DFT results

Task: estimate the RPBE//rev-vdW-DF2 result for the elementary step MoO(OH)Br2* + H* → MoOBr2* + H2O* on Mo(321) (remark: only an estimate, as no saddle converged; further bonds break past the saddle).
Answer: activation barrier from the separately adsorbed reactants 1.28 eV

Q: What does HSE06 on r²SCAN geometries give for an O atom (neighbours Ga at 1.88 Å (which has 4 O), Zn at 1.99 Å (4 O), Zn at 2.00 Å (4 O), In at 2.48 Å (5 O); 2.78 Å from the defect) at an O vacancy (charge +1; the missing O was bonded to 2 In and 2 Zn; nearest metals Zn at 1.8 Å, In at 2.0 Å, Zn at 2.1 Å, In at 2.4 Å and Ga at 3.4 Å) in amorphous phase of InGaZnO4 (270 K/ps quench) (remark: a learned potential made the glass; it may ionize in a larger cell; this form is never the stable one in HSE06)?
A: The net s spin on the atom (in its PAW sphere) is 0.010 electrons and the net p spin on the atom (in its PAW sphere) is 0.031 electrons.

Q: What does DD-RSH-CAM give for C on Ti's site in tetragonal PbTiO3 [P4mm]?
A: The distance from the C atom to its nearest neighbour, O (charge +2) is 1.23 Å, the displacement of the C atom from the lattice site (charge +2) is 1.06 Å, the distance from the C atom to its nearest neighbour, O (charge 0) is 1.23 Å, the displacement of the C atom from the lattice site (charge 0) is 1.06 Å, the distance from the C atom to its nearest neighbour, O (charge -2) is 1.14 Å and the displacement of the C atom from the lattice site (charge -2) is 0.35 Å.

Task: estimate the r²SCAN on r²SCAN+rVV10 geometries result for Si in place of Hf at the 180° domain wall on (110) in polar orthorhombic (Pca21) Hf0.5Zr0.5O2 (with the tetragonal pattern reversed and the polar layers in register, cations ordered in planes that alternate along c, charge 0, defect at (0.5, 0.5, 0) of the non-polar parent's cell, one defect per 74 Å² of wall) (remark: not checked against measurements).
Answer: binding energy to the wall (positive if they attract) 0.379 eV and size of its energy difference between the two domains 0.001 eV

Q: What does PBEsol (partly with r²SCAN force constants) + T-matrix and Boltzmann transport give for carbon substituting for nitrogen (CN) in wurtzite aluminium nitride (charge -1, no free-carrier scattering, 1e20 defects/cm³, averaged over directions) (remark: the same calculation in r2SCAN missed its lab check on dopants that give free carriers; the defect's scattering is probably a little low; the change in the bonds probably reaches beyond the atoms calculated)?
A: The lattice thermal conductivity at 300 K (free paths limited by boundaries to 20 nm) is 33.7 W/(m K), the lattice thermal conductivity at 300 K (free paths limited by boundaries to 100 nm) is 87.4 W/(m K) and the lattice thermal conductivity at 300 K (free paths limited by boundaries to 1000 nm) is 180 W/(m K).

Q: What does r²SCAN+rVV10 give for one Ru atom on free-standing monolayer 1H-MoTe2 with O in place of one Te of the upper face (where it lands from below)?
A: The Bader charge of Ru is -0.10 e, the Hirshfeld moment of Ru is 1.29 μB, the net spin moment is 2 μB, the shortest Ru-Te distance is 2.49 Å and the shortest Ru-Mo distance is 2.82 Å.

Q: What does DD-RSH-CAM give for chlorine substituting for oxygen (ClO) in rhombohedral lanthanum aluminum oxide?
A: The distance from the Cl atom to its nearest neighbour, Al (charge +1) is 2.22 Å and the displacement of the Cl atom from the lattice site (charge +1) is 0.12 Å.

Q: What does LDA on r²SCAN+rVV10 geometries give for a free-standing (011) film of 8 cation layers cut from polar orthorhombic (Pca21) ZrO2 (polar axis c, with 2 H2O taken up on each face and 1 × (H⁺ taken off on the positive face and H⁺ added on the negative face) per 38 Å² cell) (remark: not checked against measurements)?
A: The surface energy (mean of both faces, relative to the crystal and free H2O at 0 K) is 0.15 J/m², the energy relative to the bulk monoclinic (P21/c) phase and free H2O at 0 K is 84.4 meV per cation and the energy of the crystal that it was cut from relative to the bulk monoclinic (P21/c) phase is 40.1 meV per cation.

Q: What does rev-vdW-DF2 give for the reaction Ru(C6H6)(chd)* → Ru(cyclo[CCHCHCHCHCH])(chd)* + H* on Ru(0001) (chd: 1,3-cyclohexadiene) (remark: this method puts whole depositions too far uphill)?
A: The reaction energy (each species adsorbed separately) is -2.48 eV.

Q: What does rev-vdW-DF2//r²SCAN+rVV10 give for the reaction [C2H3O2]* + HfCp2Me2 → Me* + [C2H3O2]Hf(C5H5)2Me* (HfCp2Me2 = bis(cyclopentadienyl)dimethylhafnium) at a full inhibitor layer of acetic acid (bound by AcOH + OH* → C2H3O2* + H2O; 6.7 per nm²), less one molecule per cell, on amorphous HfO2 with 6.7×10¹⁴ OH/cm² (1.19 nm² cell) (remark: not checked against measurements; one patch of a glass that a learned potential made)?
A: The reaction energy (from the separated reactants to the adsorbed products) is 0.71 eV.

Task: estimate the PBEsol ΔSCF on HSE06 geometries result for the mean line of the regular Hf atoms inside the amorphous HfO2 in a stack of all-amorphous HfO2-on-InGaZn4O7 stack (remark: one small model of the interface).
Answer: difference of the Hf 4f binding energy from that of gaseous HfF4 (the solid's counted from the valence band maximum of amorphous InGaZn4O7, and the gas's from the vacuum level) -10.49 eV

Q: What does HSE06 ΔSCF on r²SCAN+rVV10 geometries give for a C atom (in C3H6O2; bonded to 2 H and 2 C) of reacted EtCOOH (inserted into a surface Si-Si bond) on OH/H-terminated Si(100)-(2×1) (one of each per dimer, all OH on the same side of the dimer row) (coverage 0.85 per nm²) (remark: not checked against measurements; other products may be lower)?
A: The core-level C 1s binding-energy shift (relative to C bonded to 2 H and 2 C in gaseous EtCOOH) is -1.96 eV.

Q: What does DFT-LDA give for rutile TiO2 ((110) film strained 50% of the way to the lattice of IrO2, space group Cmm2, the ideal rutile cell's axes a ≤ b) (remark: not checked against measurements)?
A: The lattice constant a is 4.499 Å, the lattice constant b is 4.499 Å, the lattice constant c is 3.029 Å, the volume per formula unit is 30.66 Å³ and the largest deviation of a cell angle from 90° is 0.1 degrees.

Task: estimate the RPBE result for GB diffusion of Ni in the Σ5 (210)[001] symmetric tilt GB of fcc Cu (remark: the same calculation in r2SCAN missed its lab check; may depend on the cell's width).
Answer: migration barrier of the pair of substitutional Ni and a vacancy on Cu sites (along [001]) 0.41 eV

Task: estimate the binary-encounter-Bethe (BEB) theory on Hartree-Fock orbitals with an ωB97M-V threshold result for gaseous GaH3(CO) (name: carbonyltrihydridogallium) (remark: not checked against measurements).
Answer: peak total electron-impact ionization cross section 6.86 Å² and electron energy at the peak of the ionization cross section 78 eV

Q: What does r²SCAN+rVV10 give for SrTiO3 crystallized in a perovskite lattice ((111) film clamped to the lattice of LaNiO3, space group C2/m) (remark: not checked against measurements)?
A: The calculated band gap is 2.36 eV.

Q: What does RPBE on r²SCAN+rVV10 geometries give for one tungsten atom on free-standing monolayer 1H-WSe2 with oxygen in place of one selenium of the upper face (remark: the same calculation in r2SCAN+rVV10 missed its lab check; a lower state that displaces an atom of the sheet isn't counted)?
A: The binding energy (at its deepest site, against the free atom, positive if bound) is 2.59 eV and the energy relative to an adatom on the pristine sheet (at its deepest site) is -2.00 eV.

Task: estimate the r²SCAN-D4//ωB97X-D3(BJ) result for the gas-phase ion-pair formation e⁻ + Fe(CO)4(NCMe) → Fe(CO)3(NCMe)⁻ + CO⁺ + e⁻ (NCMe: acetonitrile) (remark: not checked against measurements; the double hybrid and the other functionals disagree).
Answer: thermochemical threshold energy at 0 K 13.93 eV

Task: estimate the PBE0-D3(BJ)/SMD//B3LYP-D4 result for Ge-Ge cleavage by HF2⁻(aq) in SiGe modeled as the Ge(SiH3)2(OH)-GeH3 cluster (3 further explicit waters, etchant at 1 mol/L, an alternative to the lowest path found, direct path with no adduct) (remark: this method missed its lab check; ωB97M-V's barriers for Ge and SiGe are far above those from measured etch rates).
Answer: Gibbs energy barrier at 25 °C (largest rise from the reactants or any minimum reached first) 154.7 kJ/mol

Task: estimate the PBE0-D3(BJ)//ωB97X-D3(BJ) result for the gas-phase dissociation Si(SiMe3)F2 → Si(SiMe3)F + F (remark: not checked against measurements).
Answer: bond dissociation energy at 0 K 5.61 eV

Q: What does r²SCAN ΔSCF on r²SCAN+rVV10 geometries give for an O atom (bonded to N) of intact adsorbed NO on Ir(111)-(2×2) with 0.25 ML of O in fcc sites (coverage 0.98 per nm²)?
A: The core-level O 1s binding energy (from the Fermi level, calibrated to one measured line) is 532.77 eV.

Task: estimate the rev-vdW-DF2//r²SCAN+rVV10 result for the reaction Hf(OCH3)3* + F* + Si(CH3)3(OCH3)(g) → Hf(OCH3)4* + SiF(CH3)3(g) at a top Hf atom (originally bonded to already come out onto the surface, 6.3 Å from its site, and has 6 F) on fluorinated monoclinic HfO2(-111), with 18.3 F per nm² (in a rebuilt form of the surface, 1.31 nm² cell) (remark: not checked against measurements; includes a rearrangement of the surface; the surface has many rebuilt forms, and lower ones may exist; the surface is metastable, as it has a lower form).
Answer: reaction energy of the ligand's uptake -0.27 eV

Task: estimate the scalar-relativistic PBE0 result for a neutral Ne atom interacting with a neutral Fe atom in vacuum (lowest electronic state found, head-on collision, by centre-of-mass energy) (remark: not checked against measurements).
Answer: distance of closest approach (at 1 eV) 1.897 Å, distance of closest approach (at 3 eV) 1.591 Å, distance of closest approach (at 10 eV) 1.323 Å, distance of closest approach (at 30 eV) 1.083 Å, distance of closest approach (at 100 eV) 0.817 Å and distance of closest approach (at 300 eV) 0.589 Å

Q: What does ωB97M-V//ωB97X-D3(BJ) give for the gas-phase ion-pair formation e⁻ + AsH2(SMe) → AsH2⁺ + SMe⁻ + e⁻ (remark: not checked against measurements)?
A: The thermochemical threshold energy at 0 K is 9.94 eV.